Relaxed structures from a DFT study of Al on Hf's site near the interface of amorphous HfO2 on amorphous InGaZn4O7

They can include metastable forms and reference structures, such as a clean host or a free molecule. Learned potentials proposed many of the starting structures, and made any amorphous part.

A periodic cell (AlGa11Hf39In11O157Zn44, charge -1), relaxed in HSE06:
263
Lattice="11 0 0 0 11 0 0 0 26.5684" pbc="T T T"
O 4.393 8.625 0.124
O 10.957 7.112 0.541
O 2.955 6.49 0.656
In 1.476 2.507 0.849
O 6.779 8.954 0.903
O 9.721 9.488 0.88
Zn 0.161 10.782 1.049
Zn 7.353 7.085 1.102
O 6.174 5.53 1.32
Zn 5.912 1.782 1.419
Zn 2.871 8.37 1.44
O 1.31 4.471 1.453
O 1.873 9.966 1.469
O 5.173 10.969 1.503
In 7.989 10.486 1.577
O 10.87 1.577 2.02
Zn 4.424 6.013 1.966
Zn 3.331 0.063 2.152
Zn 10.153 7.899 2.179
O 7.823 1.409 2.29
O 2.632 1.859 2.47
Zn 5.55 9.135 2.491
O 5.395 3.213 2.584
O 8.889 4.093 2.703
Zn 6.91 4.35 2.715
Ga 9.304 2.335 2.78
O 8.427 7.214 2.782
O 4.246 7.798 2.869
Zn 1.481 5.153 3.206
O 3.464 5.41 3.612
O 0.112 6.468 3.647
O 7.055 9.932 3.571
Zn 0.992 1.825 3.716
In 3.746 3.194 3.746
O 10.269 9.142 3.911
O 3.986 10.555 3.996
In 9.027 5.687 4.135
Zn 5.782 0.198 4.398
O 1.733 3.516 4.424
O 9.966 1.839 4.509
Zn 8.226 8.69 4.5
O 7.078 4.842 4.639
Ga 3.645 7.041 4.585
O 2.193 8.317 4.586
Ga 0.402 7.911 4.757
Zn 10.153 10.903 4.759
O 5.023 2.048 5.04
O 1.276 0.267 5.074
Ga 2.746 10.004 5.165
Zn 6.383 3.322 5.523
O 8.258 7.154 5.677
O 5.055 7.355 5.71
Zn 1.032 4.667 5.91
O 10.027 4.924 5.855
Zn 9.567 3.024 6.112
Zn 6.513 6.1 6.111
O 8.88 10.317 6.1
O 2.372 6.049 6.294
O 6.016 10.814 6.376
O 0.052 7.853 6.543
Ga 1.184 1.32 6.631
O 7.776 2.365 6.733
Zn 4.692 1.279 6.784
Zn 5.365 8.947 6.785
Ga 7.698 0.451 6.946
O 0.484 2.975 6.899
O 5.334 4.461 6.908
O 3.328 9.459 6.86
O 2.854 1.071 7.337
In 9.437 6.53 7.338
Zn 10.249 9.507 7.384
Zn 3.689 5.263 7.514
Zn 1.991 7.619 7.527
O 0.002 0.333 7.634
O 7.587 5.5 8.006
O 6.339 8.315 8.397
Ga 2.667 10.421 8.438
O 5.217 1.98 8.534
In 6.532 3.637 8.47
Zn 0.618 3.828 8.711
O 10.598 5.471 8.734
O 9.395 8.332 8.742
O 1.355 9.11 8.654
O 7.672 0.226 8.751
O 2.586 4.114 8.909
O 3.478 6.885 8.896
Zn 3.295 2.316 9.239
Ga 0.185 0.881 9.394
Zn 4.635 8.354 9.519
O 4.141 10.226 9.598
Zn 5.683 0.481 9.678
O 1.996 0.75 9.72
In 6.735 6.437 9.651
O 10.602 2.545 9.766
In 7.75 9.323 9.809
O 5.336 4.868 10.044
In 10.997 8.875 10.283
O 10.066 10.795 10.309
Zn 8.244 1.331 10.409
O 7.325 3.087 10.435
In 3.288 5.465 10.461
Ga 10.276 5.822 10.485
O 8.427 6.049 10.913
O 6.072 7.967 10.898
O 0.565 7.005 10.968
O 4.008 2.076 11.074
O 6.916 10.945 11.1
Zn 5.518 3.305 11.402
O 8.964 8.796 11.505
In 3.073 0.031 11.585
O 1.582 9.574 11.646
Zn 10.814 2.538 11.738
Zn 8.427 4.195 11.656
O 10.433 4.466 11.761
O 2.282 4.595 12.1
O 3.768 6.818 12.126
Zn 2.092 7.823 12.071
Zn 9.465 10.589 12.186
O 9.087 1.585 12.269
O 1.181 1.431 12.468
Zn 2.675 2.68 12.517
O 4.61 9.753 12.519
Zn 8.295 7.324 12.561
Ga 5.148 7.982 12.594
Zn 6.262 10.804 12.92
Zn 0.6 5.344 13.142
O 5.131 4.019 13.203
O 3.762 0.965 13.495
O 6.518 7.038 13.47
O 8.196 4.087 13.592
Zn 3.49 5.151 13.619
O 1.385 7.147 13.726
O 6.49 1.632 13.765
Ga 8.231 2.245 13.814
O 9.589 6.618 13.898
O 10.205 10.031 13.864
Zn 0.85 0.267 13.982
Zn 6.502 5.066 14.054
Zn 10.749 8.166 14.231
O 7.121 9.613 14.277
O 2.85 3.225 14.466
Zn 4.027 10.327 14.607
Hf 4.758 2.284 14.69
O 4.487 8.327 14.73
O 0.106 4.183 14.781
O 2.069 9.926 14.934
O 9.192 1.463 15.148
Hf 8.703 10.346 15.345
Al 1.348 3.011 15.383
Hf 9.39 5.221 15.371
O 3.125 5.905 15.409
Hf 2.516 7.841 15.361
Hf 6.515 7.866 15.524
O 0.966 1.304 15.675
O 7.334 5.926 15.654
O 5.162 3.874 16.004
O 4.773 0.774 16.071
O 0.605 7.897 16.082
O 8.466 8.393 16.119
O 8.251 3.781 16.241
O 10.299 10.065 16.532
O 7.557 0.431 16.618
Hf 1.298 10.482 16.879
O 1.927 3.567 16.959
O 5.332 6.563 16.996
O 5.871 9.117 17.015
Hf 3.511 4.844 17.091
Hf 8.779 2.065 17.178
O 9.827 6.065 17.157
O 2.862 8.842 17.163
Hf 6.648 4.713 17.368
Hf 10.122 8.096 17.412
Hf 5.843 0.102 17.681
O 1.988 0.832 18.112
O 10.254 3.547 18.078
Hf 4.455 7.989 18.157
O 10.167 1.046 18.296
O 7.269 2.831 18.293
O 3.021 6.304 18.402
Hf 0.931 2.425 18.549
O 4.915 4.277 18.502
O 0.366 9.447 18.582
O 7.672 5.835 18.753
O 8.793 8.683 18.92
O 4.694 9.921 18.956
O 7.457 0.258 19.064
O 5.102 1.521 19.239
Hf 9.547 5.138 19.2
O 2.289 3.82 19.413
O 0.337 6.909 19.361
Hf 9.344 10.636 19.569
O 5.621 7.477 19.815
Hf 4.189 3.26 20.094
Hf 1.843 5.71 20.152
Hf 7.19 1.991 20.298
Hf 7.659 7.717 20.278
Hf 1.05 8.789 20.339
O 8.632 3.65 20.368
O 0.595 2.019 20.53
O 2.382 10.338 20.563
Hf 4.347 10.986 20.572
O 10.915 4.716 20.746
O 2.708 7.614 20.731
O 8.963 1.139 20.845
O 8.971 6.43 20.933
O 10.858 10.344 21.038
O 5.901 3.419 21.124
O 3.333 1.681 21.194
O 3.637 5.093 21.219
O 8.34 9.524 21.29
O 6.147 0.536 21.451
Hf 9.977 2.754 21.581
Hf 4.696 7.356 21.659
Hf 1.57 0.74 21.828
O 4.711 9.441 21.884
O 6.707 7.983 22.149
O 10.958 7.991 22.053
O 1.405 5.927 22.329
Hf 10.215 5.915 22.474
O 7.885 2.546 22.68
O 5.776 5.888 22.669
Hf 6.59 10.039 22.706
Hf 9.89 9.856 22.845
O 10.841 1.175 22.942
O 1.771 3.28 22.98
Hf 6.559 4.065 22.976
O 1.599 9.751 23.003
O 10.319 3.954 23.2
Hf 2.991 4.706 23.154
O 8.291 5.487 23.441
O 3.587 7.257 23.366
Hf 1.565 7.731 23.414
O 4.64 3.49 23.64
O 8.287 10.877 23.558
O 2.353 1.004 23.782
O 8.852 8.253 23.77
Hf 7.112 7.079 24.089
O 5.739 0.598 24.238
Hf 0.557 2.483 24.48
O 10.993 6.743 24.461
O 6.068 8.893 24.495
Hf 7.772 1.497 24.655
O 10.77 9.685 24.747
Hf 4.063 1.885 24.849
Zn 9.148 4.133 24.89
O 2.491 5.661 24.881
O 7.19 3.571 24.97
Hf 1.835 10.441 24.995
O 9.553 2.103 25.105
O 2.163 8.42 25.241
O 5.606 6.129 25.266
Hf 3.912 7.167 25.472
O 2.406 2.897 25.603
Hf 9.866 8.094 25.633
O 3.67 0.024 25.738
O 10.997 4.115 25.73
O 8.203 7.001 25.901
O 0.82 0.886 26.05
Hf 5.567 10.184 26.057
O 7.3 0.373 26.311
Zn 5.912 4.398 26.259
O 5.118 2.595 26.369
Hf 1.103 5.642 26.396

A periodic cell (AlGa11Hf39In11O157Zn44, charge -1), relaxed in HSE06:
263
Lattice="11 0 0 0 11 0 0 0 26.5684" pbc="T T T"
O 4.395 8.627 0.168
O 10.98 7.117 0.557
O 2.958 6.501 0.665
In 1.465 2.518 0.821
O 6.789 8.957 0.909
O 9.729 9.493 0.876
Zn 0.181 10.78 1.025
Zn 7.354 7.087 1.099
O 6.171 5.537 1.326
Zn 5.92 1.777 1.407
O 1.329 4.476 1.453
Zn 2.857 8.37 1.454
O 5.161 10.97 1.523
O 1.851 9.951 1.557
In 8 10.492 1.573
O 10.865 1.584 2.001
Zn 4.422 6.019 1.968
Zn 3.32 0.067 2.162
Zn 10.166 7.912 2.176
O 7.821 1.411 2.301
O 2.621 1.869 2.453
Zn 5.545 9.136 2.477
O 5.399 3.209 2.58
O 8.887 4.101 2.693
Zn 6.908 4.351 2.706
Ga 9.305 2.343 2.761
O 8.433 7.224 2.781
O 4.251 7.8 2.882
Zn 1.478 5.156 3.205
O 3.459 5.412 3.617
O 7.048 9.937 3.568
Zn 0.988 1.829 3.696
In 3.735 3.198 3.722
O 0.107 6.465 3.664
O 10.258 9.138 3.915
O 3.968 10.569 4.016
In 9.028 5.686 4.125
Zn 5.769 0.203 4.379
O 1.726 3.513 4.425
Zn 8.212 8.662 4.44
O 9.959 1.85 4.493
O 7.075 4.857 4.63
Ga 3.641 7.05 4.577
O 2.183 8.315 4.583
Zn 10.138 10.912 4.722
Ga 0.395 7.913 4.768
O 5.01 2.056 5.025
O 1.252 0.272 5.066
Ga 2.716 10.006 5.159
Zn 6.359 3.339 5.496
O 8.256 7.167 5.667
O 5.034 7.357 5.724
Zn 1.017 4.656 5.906
O 10.013 4.929 5.858
Zn 9.545 3.029 6.09
Zn 6.508 6.114 6.098
O 8.874 10.37 6.089
O 2.333 6.05 6.304
O 5.988 10.824 6.372
Ga 1.164 1.315 6.625
O 0.05 7.89 6.56
O 7.75 2.386 6.718
Zn 4.657 1.293 6.759
Zn 5.331 8.962 6.771
Ga 7.668 0.478 6.915
O 0.447 2.959 6.898
O 5.312 4.47 6.89
O 3.277 9.459 6.865
O 2.835 1.082 7.34
In 9.429 6.538 7.323
Zn 10.177 9.527 7.356
Zn 3.668 5.27 7.493
Zn 1.963 7.617 7.549
O 0.07 0.27 7.671
O 7.571 5.513 7.98
In 6.506 3.647 8.443
O 6.308 8.327 8.382
Ga 2.638 10.423 8.436
O 5.193 1.989 8.514
O 7.671 0.237 8.721
Zn 0.59 3.834 8.703
O 10.611 5.509 8.727
O 9.366 8.347 8.726
O 1.416 9.056 8.793
O 2.559 4.116 8.895
O 3.475 6.872 8.886
Zn 3.278 2.328 9.227
Ga 0.199 0.883 9.419
Zn 4.606 8.349 9.511
Zn 5.703 0.483 9.609
In 6.699 6.438 9.619
O 4.149 10.235 9.574
O 2.008 0.746 9.738
O 10.581 2.542 9.747
In 7.697 9.322 9.783
O 5.313 4.869 10.034
Zn 8.22 1.365 10.34
In 10.919 8.887 10.282
O 10.079 10.8 10.329
O 7.289 3.112 10.396
In 3.278 5.451 10.446
Ga 10.238 5.85 10.466
O 8.393 6.079 10.873
O 6.055 7.957 10.886
O 0.501 7.052 11.024
O 3.965 2.11 11.079
O 6.898 10.955 11.066
Zn 5.495 3.302 11.402
In 3.204 0.059 11.52
O 8.896 8.818 11.469
Zn 8.374 4.235 11.628
Zn 10.744 2.554 11.739
O 10.39 4.488 11.725
O 1.578 9.704 11.815
Zn 2.083 7.891 12.027
O 2.252 4.601 12.087
O 3.726 6.861 12.075
O 9.005 1.606 12.177
Zn 9.326 10.618 12.172
O 1.077 1.471 12.516
Zn 8.213 7.351 12.527
O 4.632 9.763 12.471
Zn 2.58 2.661 12.573
Ga 5.128 7.989 12.581
Zn 6.256 10.813 12.904
Zn 0.583 5.433 13.047
O 5.052 4.026 13.189
O 3.719 0.959 13.482
O 8.118 4.101 13.546
O 6.457 7.024 13.488
Zn 0.974 10.819 13.495
Zn 3.451 5.154 13.575
O 6.405 1.664 13.68
Ga 8.147 2.256 13.727
O 1.387 7.234 13.696
O 9.519 6.67 13.829
O 10.181 9.955 13.781
Zn 6.426 5.022 14.138
Zn 10.713 8.131 14.251
O 7.114 9.624 14.259
O 2.737 3.162 14.534
Hf 4.699 2.309 14.679
O 0.141 4.49 14.74
O 4.457 8.404 14.697
Zn 4.034 10.388 14.668
O 9.161 1.353 14.917
O 2.032 10.041 14.983
Hf 9.35 5.324 15.349
O 3.129 5.921 15.334
Hf 2.54 7.832 15.305
Hf 8.727 10.32 15.302
Al 1.257 3.357 15.519
Hf 6.503 7.854 15.526
O 7.318 5.905 15.696
O 5.263 3.908 15.94
O 4.865 0.802 16.034
O 0.637 7.933 16.091
O 8.487 8.355 16.081
O 8.405 3.735 16.16
O 0.238 2.167 16.328
O 10.346 10.09 16.499
O 7.76 0.421 16.689
O 5.231 6.671 16.884
Hf 9.191 2.035 16.958
O 2.073 3.813 17.018
O 5.946 9.154 17.001
Hf 1.348 10.258 16.984
Hf 3.687 5.011 17.098
O 9.845 6.09 17.147
O 2.887 8.806 17.14
Hf 6.802 4.483 17.398
Hf 10.09 8.087 17.395
Hf 5.972 0.143 17.67
O 2.031 0.821 17.883
O 7.45 2.717 18.228
Hf 4.511 8.043 18.169
O 10.291 3.608 18.256
O 10.18 1.004 18.416
Hf 0.98 2.449 18.402
O 5.012 4.242 18.477
O 3.125 6.352 18.494
O 0.407 9.338 18.59
O 7.688 5.72 18.707
O 8.82 8.653 18.931
O 4.703 9.985 18.884
O 7.401 0.146 19.164
O 5.159 1.554 19.218
Hf 9.572 5.167 19.261
O 0.356 6.846 19.421
O 2.309 3.795 19.477
Hf 9.319 10.642 19.598
O 5.666 7.512 19.823
Hf 4.217 3.258 20.091
Hf 1.86 5.669 20.203
Hf 7.221 2.001 20.253
O 8.615 3.671 20.446
Hf 7.682 7.773 20.351
Hf 1.056 8.754 20.396
O 0.624 1.995 20.479
O 2.391 10.336 20.5
Hf 4.381 10.988 20.543
O 10.914 4.707 20.829
O 2.691 7.602 20.837
O 8.956 1.143 20.873
O 8.952 6.44 20.979
O 10.858 10.318 21.041
O 5.93 3.403 21.129
O 3.365 1.669 21.156
O 3.689 5.105 21.243
O 8.355 9.516 21.323
O 6.143 0.556 21.47
Hf 10.03 2.746 21.548
Hf 4.715 7.332 21.671
Hf 1.583 0.742 21.768
O 4.712 9.442 21.857
O 10.962 7.955 22.081
O 6.699 8.012 22.197
O 1.434 5.89 22.366
Hf 10.223 5.89 22.511
O 5.832 5.883 22.67
Hf 6.551 10.08 22.747
O 7.898 2.516 22.751
O 10.871 1.159 22.928
Hf 9.899 9.846 22.859
O 1.809 3.269 22.963
Hf 6.602 4.044 22.98
O 1.616 9.718 22.959
O 10.342 3.91 23.225
Hf 3.03 4.69 23.176
O 3.635 7.244 23.385
Hf 1.606 7.707 23.404
O 8.325 5.471 23.481
O 4.68 3.476 23.645
O 8.292 10.848 23.589
O 2.39 0.986 23.739
O 8.878 8.231 23.786
Hf 7.126 7.074 24.1
O 5.746 0.564 24.243
Hf 0.577 2.477 24.454
O 0.033 6.727 24.491
O 6.045 8.872 24.532
Hf 7.806 1.499 24.664
O 10.796 9.679 24.747
Hf 4.073 1.872 24.841
Zn 9.171 4.11 24.918
O 2.532 5.657 24.898
Hf 1.85 10.438 24.942
O 7.214 3.567 25.008
O 9.586 2.074 25.131
O 2.199 8.428 25.224
O 5.625 6.124 25.279
Hf 3.942 7.179 25.487
O 2.421 2.888 25.576
Hf 9.888 8.087 25.639
O 3.669 0.015 25.738
O 0.027 4.095 25.747
O 8.222 7.005 25.918
O 0.855 0.87 26.038
Hf 5.566 10.182 26.074
O 7.282 0.388 26.334
Zn 5.917 4.389 26.262
O 5.115 2.587 26.367
Hf 1.12 5.649 26.39

A periodic cell (AlGa11Hf39In11O157Zn44, net moment 1 μB), relaxed in HSE06:
263
Lattice="11 0 0 0 11 0 0 0 26.5684" pbc="T T T"
O 4.395 8.636 0.107
O 10.959 7.123 0.533
O 2.954 6.503 0.644
In 1.473 2.517 0.841
O 6.787 8.975 0.883
O 9.729 9.5 0.864
Zn 0.173 10.792 1.034
Zn 7.35 7.103 1.091
O 6.175 5.545 1.309
Zn 5.901 1.802 1.417
Zn 2.867 8.389 1.404
O 1.317 4.483 1.456
O 1.866 9.973 1.501
In 7.999 10.51 1.549
O 5.163 10.988 1.49
Zn 4.416 6.008 1.941
O 10.867 1.589 2.006
Zn 3.327 0.076 2.16
Zn 10.169 7.912 2.175
O 7.816 1.431 2.267
O 2.623 1.873 2.47
Zn 5.559 9.171 2.461
O 5.379 3.239 2.579
O 8.883 4.11 2.693
Zn 6.905 4.365 2.706
Ga 9.3 2.351 2.758
O 8.43 7.23 2.776
O 4.267 7.82 2.821
Zn 1.476 5.166 3.217
O 3.457 5.445 3.616
O 7.064 9.952 3.555
Zn 0.984 1.839 3.716
In 3.732 3.212 3.743
O 0.105 6.478 3.659
O 10.276 9.14 3.916
O 3.987 10.551 3.996
In 9.027 5.69 4.129
Zn 5.78 0.204 4.393
O 1.726 3.527 4.432
Zn 8.213 8.653 4.424
O 9.955 1.849 4.488
Ga 3.697 7.108 4.506
O 7.07 4.858 4.631
O 2.205 8.312 4.603
Zn 10.142 10.912 4.719
Ga 0.41 7.912 4.777
O 5.007 2.056 5.035
O 1.275 0.281 5.085
Ga 2.739 10.014 5.165
Zn 6.354 3.344 5.507
O 8.26 7.166 5.67
O 5.053 7.378 5.693
Zn 1.004 4.633 5.938
O 10.006 4.919 5.86
Zn 9.542 3.021 6.094
Zn 6.508 6.118 6.1
O 8.892 10.388 6.101
O 2.28 6.001 6.407
O 6.012 10.831 6.373
O 0.042 7.884 6.564
Ga 1.176 1.302 6.656
O 7.753 2.39 6.739
Zn 4.666 1.282 6.773
Zn 5.352 8.969 6.773
Ga 7.681 0.48 6.939
O 0.429 2.935 6.921
O 5.333 4.478 6.909
O 3.335 9.521 6.864
In 9.439 6.521 7.33
O 2.845 1.117 7.394
Zn 10.172 9.519 7.352
Zn 3.671 5.237 7.516
Zn 1.917 7.535 7.614
O 0.108 0.235 7.708
O 7.6 5.495 7.998
In 6.549 3.626 8.445
O 6.331 8.309 8.375
Ga 2.666 10.408 8.448
O 5.233 1.977 8.521
O 7.694 0.221 8.745
Zn 0.599 3.812 8.728
O 9.385 8.34 8.738
O 10.619 5.489 8.75
O 1.462 9.022 8.804
O 2.567 4.086 8.941
O 3.498 6.841 8.917
Zn 3.304 2.301 9.229
Ga 0.224 0.856 9.45
Zn 4.627 8.325 9.487
Zn 5.747 0.477 9.626
In 6.731 6.406 9.637
O 4.188 10.22 9.587
O 2.029 0.704 9.785
O 10.599 2.511 9.793
In 7.714 9.296 9.79
O 5.343 4.843 10.052
In 10.945 8.869 10.276
Zn 8.278 1.345 10.386
O 7.341 3.083 10.421
O 10.098 10.783 10.371
In 3.3 5.427 10.472
Ga 10.271 5.823 10.498
O 8.42 6.033 10.911
O 6.072 7.935 10.874
O 0.529 7.041 11.017
O 4.021 2.073 11.071
O 6.947 10.941 11.101
Zn 5.537 3.29 11.389
In 3.255 0.005 11.521
O 8.917 8.768 11.485
Zn 8.423 4.185 11.664
Zn 10.787 2.526 11.781
O 10.436 4.465 11.764
O 1.605 9.666 11.838
O 2.295 4.566 12.127
O 3.738 6.83 12.12
Zn 2.062 7.83 12.081
Zn 9.292 10.563 12.189
O 9.058 1.568 12.28
Zn 2.675 2.625 12.542
O 4.665 9.725 12.497
O 1.12 1.499 12.619
Zn 8.265 7.295 12.551
Ga 5.157 7.955 12.557
Zn 6.271 10.814 12.925
Zn 0.62 5.317 13.139
O 5.136 3.998 13.197
O 3.829 0.945 13.467
O 6.487 7.017 13.481
Zn 0.965 10.786 13.452
O 8.2 4.079 13.603
Zn 3.511 5.129 13.605
O 1.352 7.152 13.747
O 6.523 1.619 13.803
Ga 8.259 2.24 13.844
O 10.157 9.96 13.827
O 9.553 6.586 13.889
Zn 6.491 5.037 14.096
Zn 10.685 8.107 14.268
O 7.117 9.601 14.272
O 2.859 3.165 14.51
Hf 4.784 2.288 14.699
O 4.464 8.372 14.739
Zn 4.042 10.358 14.651
O 0.119 4.186 14.788
O 2.039 9.993 14.919
O 9.253 1.456 15.163
Hf 2.538 7.84 15.326
Hf 8.697 10.354 15.329
Al 1.374 3.09 15.445
Hf 9.377 5.198 15.361
O 3.137 5.92 15.364
Hf 6.518 7.869 15.521
O 7.341 5.926 15.671
O 5.208 3.898 15.98
O 4.766 0.78 16.075
O 0.622 8.036 16.099
O 8.468 8.39 16.103
O 0.917 1.481 16.199
O 8.256 3.755 16.237
O 7.54 0.453 16.585
O 10.247 10.094 16.56
Hf 1.241 10.357 16.837
O 1.955 3.715 16.984
O 5.305 6.572 16.975
O 5.885 9.124 17.013
Hf 3.573 4.926 17.089
O 9.852 6.074 17.121
O 2.871 8.85 17.125
Hf 8.779 2.041 17.192
Hf 6.677 4.698 17.381
Hf 10.095 8.081 17.425
Hf 5.844 0.118 17.684
O 2.069 0.831 17.968
O 10.265 3.576 18.07
Hf 4.461 8.012 18.152
O 10.16 1.062 18.337
O 7.279 2.848 18.301
O 3.031 6.342 18.411
Hf 0.908 2.462 18.459
O 4.931 4.286 18.496
O 0.388 9.428 18.568
O 7.693 5.858 18.736
O 8.793 8.694 18.915
O 4.693 9.937 18.945
O 7.466 0.296 19.042
O 5.093 1.532 19.225
Hf 9.563 5.167 19.212
O 0.307 6.895 19.344
O 2.272 3.813 19.427
Hf 9.332 10.652 19.582
O 5.621 7.488 19.804
Hf 4.181 3.272 20.088
Hf 1.831 5.705 20.157
Hf 7.196 2.016 20.318
Hf 7.656 7.728 20.282
Hf 1.051 8.797 20.346
O 8.648 3.665 20.359
O 0.608 2.013 20.463
O 2.367 10.381 20.482
Hf 4.351 10.998 20.567
O 10.923 4.719 20.748
O 2.691 7.628 20.74
O 8.963 1.151 20.858
O 8.966 6.437 20.937
O 10.855 10.351 21.028
O 5.894 3.439 21.116
O 3.342 1.689 21.187
O 3.632 5.109 21.208
O 8.333 9.533 21.276
O 6.15 0.543 21.436
Hf 10.012 2.765 21.552
Hf 4.692 7.36 21.651
Hf 1.57 0.757 21.8
O 4.698 9.453 21.872
O 10.953 7.999 22.043
O 6.698 7.999 22.142
O 1.4 5.934 22.324
Hf 10.206 5.924 22.488
O 7.86 2.554 22.659
O 5.778 5.901 22.652
Hf 6.575 10.053 22.708
Hf 9.878 9.859 22.831
O 10.849 1.197 22.911
O 1.763 3.293 22.956
Hf 6.553 4.078 22.975
O 1.629 9.758 22.953
Hf 2.985 4.716 23.149
O 10.311 3.958 23.188
O 8.288 5.496 23.444
O 3.585 7.255 23.355
Hf 1.565 7.742 23.4
O 8.281 10.882 23.545
O 4.635 3.503 23.632
O 2.353 1.021 23.757
O 8.851 8.259 23.758
Hf 7.11 7.091 24.084
O 5.734 0.602 24.22
Hf 0.557 2.493 24.465
O 10.99 6.751 24.451
O 6.061 8.901 24.486
Hf 7.771 1.508 24.636
O 10.786 9.684 24.71
Hf 4.06 1.898 24.842
Zn 9.148 4.136 24.888
O 2.486 5.669 24.876
O 7.191 3.577 24.964
Hf 1.84 10.456 24.958
O 9.556 2.104 25.082
O 2.169 8.437 25.221
O 5.606 6.135 25.253
Hf 3.913 7.175 25.458
O 2.401 2.908 25.59
Hf 9.869 8.105 25.625
O 3.664 0.035 25.722
O 10.995 4.119 25.725
O 8.205 7.018 25.893
O 0.826 0.888 26.032
Hf 5.564 10.2 26.044
O 7.298 0.387 26.29
Zn 5.915 4.407 26.251
O 5.115 2.606 26.361
Hf 1.103 5.646 26.395
